{"formula": "LiFeI4", "case": "sheet", "xc": "AM05", "CBM depth below vacuum [eV]": 5.42}
{"formula": "PtSe2", "case": "sheet, +4.8% biaxial strain in its plane", "xc": "revPBE", "CBM depth below vacuum [eV]": 4.61}
{"formula": "SnSSe", "case": "two-dimensional (2D) nanosheet", "xc": "HSE06@PBE", "remark": "doubtful", "CBM depth below vacuum [eV]": 4.79}
{"formula": "gallium(II) sulfide", "case": "two-dimensional (2D) nanosheet, fixed GaSe cell", "xc": "r²SCAN+D3(BJ)", "CBM depth below vacuum [eV]": 4.29}
{"formula": "WMoTe4", "case": "two-dimensional (2D) nanosheet, ε_biax = +0.8% in plane", "xc": "HSE06", "CBM depth below vacuum [eV]": 3.68}
{"formula": "Pt2SSe3", "case": "two-dimensional (2D) nanosheet, fixed Ge2SSe3 cell", "xc": "HSE03", "remark": "doubtful", "CBM depth below vacuum [eV]": 4.10}
{"formula": "MgBi2Se4", "case": "two-dimensional (2D) nanosheet, fixed MgIn2Se4 cell", "xc": "PBE", "CBM depth below vacuum [eV]": 4.25}
{"formula": "WMo2S6", "case": "two-dimensional (2D) nanosheet", "xc": "rev-vdW-DF2", "CBM depth below vacuum [eV]": 4.12}
{"formula": "GeSb2Se2Te2", "case": "two-dimensional (2D) nanosheet", "xc": "HSE06", "remark": "doubtful", "CBM depth below vacuum [eV]": 4.52}
{"formula": "boron nitride", "case": "two-dimensional (2D) nanosheet", "xc": "r²SCAN+rVV10", "CBM depth below vacuum [eV]": 0.86}
{"formula": "NiPS3", "case": "sheet", "xc": "PBE", "remark": "not the ground state", "CBM depth below vacuum [eV]": 5.24}
{"formula": "ZnHgBr4", "case": "two-dimensional (2D) nanosheet, ε_biax = +1.2% in plane", "xc": "PBEsol", "CBM depth below vacuum [eV]": 4.71}
{"formula": "HfSn2SSe5", "case": "sheet, +1.5% biaxial strain in its plane", "xc": "PBEsol", "CBM depth below vacuum [eV]": 5.64}
{"formula": "Hf2ZrS2Se4", "case": "two-dimensional (2D) nanosheet, ε_biax = +2% in plane", "xc": "PBE", "CBM depth below vacuum [eV]": 5.02}
{"formula": "Sn2GeZnO4", "case": "sheet", "xc": "PBEsol", "remark": "doubtful", "CBM depth below vacuum [eV]": 2.38}
{"formula": "zirconium diselenide", "case": "two-dimensional (2D) nanosheet", "xc": "PBEsol", "CBM depth below vacuum [eV]": 5.21}
{"formula": "AgSbBr4", "case": "two-dimensional (2D) nanosheet", "xc": "AM05", "CBM depth below vacuum [eV]": 4.48}
{"formula": "GeSb2Se4", "case": "two-dimensional (2D) nanosheet", "xc": "LDA", "remark": "doubtful", "CBM depth below vacuum [eV]": 4.96}
{"formula": "SnPbSeTe", "case": "two-dimensional (2D) nanosheet", "xc": "HSE06@PBE", "remark": "doubtful", "CBM depth below vacuum [eV]": 3.47}
{"formula": "Hf2PtS5Se", "case": "two-dimensional (2D) nanosheet", "xc": "HSE06", "remark": "doubtful", "CBM depth below vacuum [eV]": 4.58}
{"formula": "PbSiCS", "case": "two-dimensional (2D) nanosheet", "xc": "HSE06", "remark": "doubtful", "CBM depth below vacuum [eV]": 3.59}
{"formula": "AsSbSTe2", "case": "two-dimensional (2D) nanosheet", "xc": "PBE", "remark": "doubtful", "CBM depth below vacuum [eV]": 4.99}
{"formula": "SnGeBi4Te8", "case": "sheet, +3% uniaxial strain in its plane, at right angles to a shortest lattice vector", "xc": "rev-vdW-DF2", "CBM depth below vacuum [eV]": 4.58}
{"formula": "gallium(II) selenide", "case": "two-dimensional (2D) nanosheet", "xc": "RPBE+D3+SOC", "CBM depth below vacuum [eV]": 3.47}
{"formula": "MoW3S2Se6", "case": "two-dimensional (2D) nanosheet, ε_biax = +1% in plane", "xc": "PBE", "remark": "doubtful", "CBM depth below vacuum [eV]": 3.90}
{"formula": "BiScSeTe2", "case": "two-dimensional (2D) nanosheet", "xc": "HSE03", "remark": "doubtful", "CBM depth below vacuum [eV]": 4.85}
{"formula": "GeBiSbSe4", "case": "sheet", "xc": "rev-vdW-DF2", "remark": "doubtful", "CBM depth below vacuum [eV]": 5.07}
{"formula": "SnGeS2Se2", "case": "two-dimensional (2D) nanosheet, uniaxial strain of +2% parallel to the shortest primitive vector", "xc": "r2SCAN", "CBM depth below vacuum [eV]": 5.73}
{"formula": "PbBr2", "case": "sheet", "xc": "PBEsol", "CBM depth below vacuum [eV]": 4.26}
{"formula": "BiSb3Se2Te4", "case": "two-dimensional (2D) nanosheet, εyy = +1.6%, other strain components zero, y in-plane and ⊥ shortest lattice vector", "xc": "PBE", "CBM depth below vacuum [eV]": 4.43}
{"formula": "W2S3Se", "case": "two-dimensional (2D) nanosheet", "xc": "PBEsol", "remark": "doubtful", "CBM depth below vacuum [eV]": 3.93}
{"formula": "LiO4Br", "case": "two-dimensional (2D) nanosheet", "xc": "HSE06", "CBM depth below vacuum [eV]": 4.20}